compound  system  theory  remark  H binding energy (positive if bound) relative to interstitial H 6.6 Å into Si0.75Ge0.25, Fermi level at the Si0.75Ge0.25 VBM [eV]  binding energy (positive if bound) relative to interstitial H 6.6 Å into the Si0.75Ge0.25, Fermi level at mid-gap of Si0.75Ge0.25 [eV]  Eb (positive = bound) vs. H_i at 6.6 Å depth in Si0.75Ge0.25, EF = E_CBM of Si0.75Ge0.25 [eV]
Pt_Si with additional H near the interface of HfO2/SiO2 on strained Si0.75Ge0.25(001) (strained to Si)  Si0.75Ge0.25 side, 3.1 Å from interface 1, i.e. the upper (001) face of Si0.75Ge0.25 meeting SiO2  HSE06  one site in one model; not checked against measurements  1.02  1.72  1.42